r2SCAN run on Al₂ZnCu₈ (P-1, #2) finished: C45 = -21.5 GPa, C46 = 10.9 GPa, C56 = -15.0 GPa
r2SCAN run on Rb2HAsO4·2H2O (P21/c) finished: C44 = 8.2 GPa, C55 = 15.8 GPa, C66 = 0.2 GPa, C15 = 7.6 GPa, C25 = -2.9 GPa, C35 = 8.3 GPa
r²SCAN+rVV10 run on C₁₆H₁₁BrO₂ (P-1, #2) finished: C11 = 19.6 GPa, C12 = 9.0 GPa, C13 = 9.3 GPa, C22 = 25.1 GPa, C23 = 8.4 GPa, C33 = 26.1 GPa
r2SCAN run on MgHfCu2 (P4/mmm) finished: C11 = 119 GPa, C12 = 72.7 GPa, C13 = 72.7 GPa, C33 = 145 GPa, C44 = 55.4 GPa, C66 = 75.3 GPa
r2SCAN run on CuSr₂F₈ (P-1, #2) finished: C11 = 68.0 GPa, C12 = 48.6 GPa, C13 = 36.8 GPa, C22 = 45.1 GPa, C23 = 29.1 GPa, C33 = 74.1 GPa
r2SCAN run on HfAg2Zn3 (P6/mmm) finished: C11 = 205 GPa, C12 = 86.0 GPa, C13 = 69.6 GPa, C33 = 229 GPa, C44 = 49.7 GPa
r2SCAN run on Cu3AsSe4 (Pmn21) finished: C11 = 106 GPa, C12 = 53.5 GPa, C13 = 39.4 GPa, C22 = 107 GPa, C23 = 40.0 GPa, C33 = 133 GPa
r2SCAN run on LaPtInGa2 (P4/nmm) finished: C11 = 145 GPa, C12 = 52.2 GPa, C13 = 68.2 GPa, C33 = 139 GPa, C44 = 34.4 GPa, C66 = 22.3 GPa
r2SCAN run on MnCoAl2 (P4/mmm) finished: C11 = 287 GPa, C12 = 25.0 GPa, C13 = 93.3 GPa, C33 = 173 GPa, C44 = 147 GPa, C66 = 71.1 GPa
r2SCAN run on Zn₃Co₄Ti (I4/mmm, #139) finished: C11 = 282 GPa, C12 = 28.6 GPa, C13 = 107 GPa, C33 = 209 GPa, C44 = 118 GPa, C66 = 46.2 GPa
r²SCAN+rVV10 run on SnPTe₃ (Pc, #7) finished: C11 = 40.1 GPa, C12 = 19.9 GPa, C13 = 8.7 GPa, C22 = 35.5 GPa, C23 = 16.2 GPa, C33 = 30.8 GPa
r2SCAN run on Al₁₀Au₅Gd₂Si₂ (I4/mmm, #139) finished: C11 = 167 GPa, C12 = 75.9 GPa, C13 = 88.6 GPa, C33 = 176 GPa, C44 = 61.7 GPa, C66 = 41.5 GPa
r²SCAN+rVV10 run on trigallium heptachloride (Ga₃Cl₇) (Pna2₁, #33) finished: C44 = 9.6 GPa, C55 = 7.1 GPa, C66 = 5.5 GPa
r²SCAN+U+rVV10 run on manganese(II) perrhenate (MnRe₂O₈) (C2/m, #12) finished: C46 = -17.1 GPa
r2SCAN run on Na₃VO₄·3H₂O (R3, #146) finished: C15 = 7.9 GPa
r²SCAN+rVV10 run on magnesium telluride (MgTe) (I4/m, #87) (remark: elastically unstable) finished: C11 = 39.5 GPa, C12 = 28.3 GPa, C13 = 15.9 GPa, C33 = 38.7 GPa, C44 = 6.1 GPa, C66 = -2.0 GPa